Simulation summary

## Zn2CdHgS4 in P-42m
WC results
remark: doubtful: it includes the strain energy of another functional's geometry
formation energy referenced to the P-43m phases of Cd3HgS4 and Zn3HgS4: 5.076 meV per atom